Calculated properties

crystal	space group	case	method	remark	result	measured
AgCa2Co	P4/mmm, no. 123	biaxially strained by +1% in the (001) plane	GGA-PBEsol	-	density of states N(E) averaged over approximately EF ± 0.2 eV 0.999 states/eV per atom; average Fermi velocity 2.609 10⁵ m/s; spin polarization P close to the Fermi level -63.70 %; maximum local spin moment 0.988 μB; strain energy 0.439 meV per atom; ⟨σ∥⟩ (tension positive) 0.417 GPa	-
FeB-type titanium monosilicide	Pnma, no. 62	biaxially strained by +0.75% in the (001) plane	GGA-PBE	-	density of states N(E) averaged over approximately EF ± 0.2 eV 0.314 states/eV per atom; strain energy 1.150 meV per atom; ⟨σ∥⟩ (tension positive) 2.291 GPa	-
CuInSn	I4mm, no. 107	-	LDA	-	density of states N(E) averaged over approximately EF ± 0.2 eV 0.456 states/eV per atom	-
MoSi6Ta2	C222, no. 21	-	GGA-PBE	-	density of states N(E) averaged over approximately EF ± 0.2 eV 0.313 states/eV per atom	-
AsBrW	P-6m2, no. 187	-	PBE+D3(BJ)	-	density of states N(E) averaged over approximately EF ± 0.2 eV 0.748 states/eV per atom	-
K2MoS6Zr	P4/mmm, no. 123	6 GPa	GGA-PBEsol	-	density of states N(E) averaged over approximately EF ± 0.2 eV 0.466 states/eV per atom	-
CoGe2Ni2PtSi2	Pm, no. 6	-	GGA-PBE	-	density of states N(E) averaged over approximately EF ± 0.2 eV 0.298 states/eV per atom	-
CMoN4Ti4	R3m, no. 160	-	AM05	-	density of states N(E) averaged over approximately EF ± 0.2 eV 0.422 states/eV per atom	-
HfPtS4	P-4m2, no. 115	-	RPBE	-	density of states N(E) averaged over approximately EF ± 0.2 eV 0.506 states/eV per atom	-
CCd2Rb4S2	P4/mmm, no. 123	-	AM05	-	density of states N(E) averaged over approximately EF ± 0.2 eV 0.674 states/eV per atom	-
SeSn4Te3	P4/mmm, no. 123	keeping the Ge4SeTe3 lattice	LDA	-	density of states N(E) averaged over approximately EF ± 0.2 eV 0.121 states/eV per atom	-
Nb2Se3Te	P3m1	at 4 GPa	GGA-PBE	-	density of states N(E) averaged over approximately EF ± 0.2 eV 0.962 states/eV per atom	-
HfTlAlAs2	P-4m2	-	GGA-PBEsol	-	density of states N(E) averaged over approximately EF ± 0.2 eV 0.681 states/eV per atom	-
AgAsClNi	R3m, no. 160	-	vdW-DF-cx	-	density of states N(E) averaged over approximately EF ± 0.2 eV 0.680 states/eV per atom; average Fermi velocity 2.781 10⁵ m/s	-
rock-salt titanium mononitride	-	-	GGA-PBE	-	density of states N(E) averaged over approximately EF ± 0.2 eV 0.423 states/eV per atom; average Fermi velocity 7.044 10⁵ m/s	-
sc arsenic	-	-	r²SCAN	-	density of states N(E) averaged over approximately EF ± 0.2 eV 0.400 states/eV per atom; average Fermi velocity 16.36 10⁵ m/s; polycrystalline shear modulus in the Voigt-Reuss-Hill approximation 47.84 GPa; aggregate Young's modulus Y (VRH) 122.0 GPa; elastic tensor component C11 193.3 GPa; elastic tensor component C12 39.04 GPa	As (R-3m): Young's modulus 39 GPa
MoReS4	-	two-dimensional structure, keeping the MoReSe4 lattice	GGA-PBEsol	-	density of states N(E) averaged over approximately EF ± 0.2 eV 0.460 states/eV per atom	-
HfMoN2	P-6m2, no. 187	-	GGA-PBE	-	density of states N(E) averaged over approximately EF ± 0.2 eV 0.637 states/eV per atom	-
gallium	Cmce, no. 64	-	LDA	-	density of states N(E) averaged over approximately EF ± 0.2 eV 0.207 states/eV per atom	-
nickel titanium	P-6m2, no. 187	-	GGA-PBEsol	-	density of states N(E) averaged over approximately EF ± 0.2 eV 1.369 states/eV per atom; average Fermi velocity 2.162 10⁵ m/s	-
S6Sn2V	P-3m1, no. 164	-	r2SCAN+rVV10	-	density of states N(E) averaged over approximately EF ± 0.2 eV 0.286 states/eV per atom; spin polarization P close to the Fermi level 94.94 %; maximum local spin moment 1.388 μB	-
CHf3N2	P-3m1, no. 164	biaxially strained by +1.6% in the (0001) plane	GGA-PBE	-	density of states N(E) averaged over approximately EF ± 0.2 eV 0.278 states/eV per atom; strain energy 9.666 meV per atom; ⟨σ∥⟩ (tension positive) 7.994 GPa	-
P2SbW2	P63/mmc, no. 194	-	rev-vdW-DF2	-	density of states N(E) averaged over approximately EF ± 0.2 eV 0.686 states/eV per atom	-
RuCoSnAl	P4mm	-	revPBE	-	density of states N(E) averaged over approximately EF ± 0.2 eV 0.339 states/eV per atom; average Fermi velocity 4.542 10⁵ m/s; spin polarization P close to the Fermi level 12.29 %; maximum local spin moment 0.520 μB	-
AgCuNiSn	F-43m, no. 216	+1.5% biaxial (001) strain at constant perpendicular cell length	GGA-PBE	-	density of states N(E) averaged over approximately EF ± 0.2 eV 0.434 states/eV per atom; average Fermi velocity 7.728 10⁵ m/s; strain energy 3.635 meV per atom	-
MoTaN2	P63/mmc	-	GGA-PBE	-	density of states N(E) averaged over approximately EF ± 0.2 eV 0.341 states/eV per atom	-
HfPtSe2Te2	P2/m	at 3 GPa	GGA-PBE	-	density of states N(E) averaged over approximately EF ± 0.2 eV 0.269 states/eV per atom	-
GeMoSi3W	P4mm, no. 99	+2% biaxial (001) strain at constant perpendicular cell length	revTPSS	-	density of states N(E) averaged over approximately EF ± 0.2 eV 0.105 states/eV per atom	-
cubic O3SrW	-	keeping the BaWO3 lattice	LDA	-	density of states N(E) averaged over approximately EF ± 0.2 eV 0.353 states/eV per atom	-
CaLaO6Ti2	Fm-3m, no. 225	3 GPa	r²SCAN	-	density of states N(E) averaged over approximately EF ± 0.2 eV 0.250 states/eV per atom	-
Ag2SnZn	Fm-3m, no. 225	-	LDA	-	density of states N(E) averaged over approximately EF ± 0.2 eV 0.328 states/eV per atom; average Fermi velocity 10.96 10⁵ m/s	-
O6RuSr2Zr	I4/m, no. 87	-4.5% biaxial (001) strain at constant perpendicular cell length	r²SCAN	doubtful: the average over energy may be far from the value at the Fermi level itself, and can even change the other way	density of states N(E) averaged over approximately EF ± 0.2 eV 0.261 states/eV per atom	-